- (221) CsKHfMoN₄ surface (P2₁3): r2SCAN (remark: perhaps lowered by a distortion) surface energy per unit area 1.26 J m⁻²
- CuPd4O5 (C2/c), temperature: 300: r2SCAN+U relative weight of four-phonon processes in the scattering of heat-conducting phonons at 300 K (r2SCAN+U Boltzmann transport) 8.1 %, mean free path at which the normalized cumulative κph reaches 0.5 at 300 K in r²SCAN+U BTE calculations 158.3 nm, enhancement of lattice thermal conductivity by isotopic purification at 300 K (r2SCAN+U) 8.4 %
- Cu2MnIn (Fm-3m): r2SCAN maximum local moment m_max 3.98 μ_B, μ0M 0.80 T, magnitude of the spin polarization at the Fermi level 23 %, FM stabilisation energy against the most favourable competing order 54 meV per magnetic atom; vs experiment: saturation magnetisation = 0.77 T (low temperature, T to 0 K)
- Y₂WO₆ (P2₁2₁2₁): r2SCAN proportion of the positive part of the thermal expansion coefficient α at 300 K cancelled by phonons with Grüneisen parameter γ < 0, from the r2SCAN functional 0.00 %, mean linear thermal expansion coefficient at 300 K within the full quasi-harmonic approximation (r2SCAN) 6.8 ppm/°C
- NaCaMgAlS₄ (Pc): r2SCAN ion-clamped dielectric constant 3.71, frequency of the lowest Γ-point optical mode 74 cm-1, max. Gamma-point phonon frequency (incl. LO/TO splitting) 495 cm-1, average frequency of the IR-active modes 208 cm-1
- Zr3Se2S (P-62m): r2SCAN+rVV10 calculated Eg 0.00 eV
- YRuSi₃ (Cmmm): r2SCAN crystal density 5.08 g cm⁻³, cohesive energy 5.50 eV per atom, DOS at EF 0.513 per eV per atom
- TiO₂ (P2/m): r2SCAN magnetic moment 0.00 μB per atom
- ordered BeSe₀.₈S₀.₂ (R3m), temperature: 300: r2SCAN+rVV10 maximum directional lattice thermal conductivity at 300 K from the Boltzmann transport equation with r2SCAN 74.62 W m-1 K-1, κL (avg., isotopically pure, 300 K, r2SCAN-BTE) 101.94 W m-1 K-1, fractional four-phonon contribution to the inverse lifetime of heat-carrying phonons at 300 K from Boltzmann transport theory at the r2SCAN level 6.3 %, phonon mean free path at which the normalized cumulative κL reaches 0.5 (BTE with r2SCAN, T = 300 K) 125.4 nm, phononic thermal conductivity κph parallel to the crystallographic a axis at 300 K from the BTE at the r2SCAN level 74.62 W m-1 K-1, b-axis lattice thermal conductivity at 300 K from the Boltzmann transport equation with r2SCAN 74.62 W m-1 K-1
- TlBaLaSc2S6 (Cc), temperature: 300: Boltzmann equation in PET-MAD, on a structure that the potential relaxed and DFT didn't mean lattice thermal conductivity κL at 300 K (BTE, machine learning potential) 0.59 W m-1 K-1, MLIP-BTE lattice thermal conductivity κL in the best-conducting direction at 300 K 0.86 W m-1 K-1, min. principal κL (300 K, BTE, MLIP) 0.40 W m-1 K-1, ratio of κL along the most conductive direction to that along the least conductive at 300 K (Boltzmann transport, ML interatomic potential) 2.16, direction-averaged LTC in the isotopically pure limit at 300 K (MLP-based phonon BTE) 0.59 W m-1 K-1, mean relative phonon linewidth at 300 K (BTE, machine-learning potential) 5.99 %
- CaMg₂Bi₂ (P3̄m1): HSE06 calculated lowest direct bandgap 1.07 eV
- Fe₂O₃ (Cmc2₁): r2SCAN+U crystal density 3.33 g cm⁻³, E_hull (compound itself excluded from the hull) 145 meV/atom; vs experiment: Fe2O3 (hematite, R-3c): density = 5.26 g/cm³ (from specific gravity)
- CsRbHfWB₂O₉ (P2₁), compare: mixture: RPBE against the same mixture RPBE energy relative to the mixture of competing phases -24 meV/atom
- Sc₃VO (P4/mmm): r2SCAN, from the optical spectrum Drude plasma frequency 1.39 eV
- MgRu2B2 (P4/mbm): PBEsol shear elastic modulus 108 GPa, elastic modulus (E) 281 GPa
- KNaRuOsO6 (P63mc): r2SCAN+rVV10 maximum local moment m_max 0.95 μ_B, μ0M 0.00 T, FM stabilisation energy against the most favourable competing order -61 meV per magnetic atom
- Sc₃HfN₄ (Cmmm), start: r²SCAN: G₀W₀@r2SCAN hot-electron lifetime at 2 eV (G0W0) 6.6 fs, single-shot GW inelastic MFP of excited electrons at 2 eV 5.3 nm, single-shot GW inelastic MFP of excited electrons at 5 eV 0.8 nm
- (010) ZnBeTe₂ surface (Pna2₁): r2SCAN surface energy per unit area 0.32 J m⁻²
- YZnAl (P6₃/mmc): r2SCAN crystal density 4.87 g cm⁻³, E_hull (compound itself excluded from the hull) 3 meV/atom, cohesive energy 3.58 eV per atom, DOS at EF 0.62 per eV per atom
- In₄Bi₃Sb (Fm3̄m): r2SCAN+rVV10 heat of formation 0.01 eV per atom
- Fe₃ScO₆ (Ia3̄): r2SCAN volume 10.7 A^3/atom
- BaNd₂CuO₅ (Pnma): r2SCAN+U (remark: 4f moments left out) magnetic moment 0.00 μB per atom
- RbNaAl₂Te₄ (P4/mcc): r2SCAN+rVV10 crystal density 4.49 g cm⁻³, E_hull (compound itself excluded from the hull) 7 meV/atom, cohesive energy 3.32 eV per atom
- Hf4GeN3 (P63/mmc), (10-10) surface: r2SCAN+rVV10 work function 3.09 eV
- W₃MoReC₅ (Pm): r2SCAN magnetic moment 0.00 μB per atom
- Cr₂O₅ (C2/c): r2SCAN heat of formation -1.74 eV per atom
- WBeSiC2 (P3m1): r2SCAN crystal density 8.02 g cm⁻³, E_hull (compound itself excluded from the hull) 406 meV/atom, cohesive energy 6.19 eV per atom, DOS at EF 0.08 per eV per atom
- rhombohedral YOF (R-3m): DD-RSH-CAM with spin-orbit coupling calculated smallest vertical gap relative to the band gap Eg, both from DD-RSH-CAM 0.00 eV
- BeP₂ (C2/c), carriers: electrons: full matrix elements in PBEsol, on HSE06's bands electron mobility calculated with full electron–phonon matrix elements 480 cm² V⁻¹ s⁻¹
- NiSn₃ (P6₃/m): r2SCAN shear elastic modulus 34 GPa, elastic modulus (E) 87 GPa
- (100) YSeS surface (P2₁/c): r2SCAN surface energy per unit area 0.45 J m⁻²
- Li4Bi3 (Immm): r2SCAN, for the best-conducting or the mean polarisation lowest plasmon energy (best-conducting or mean polarization) 3.58 eV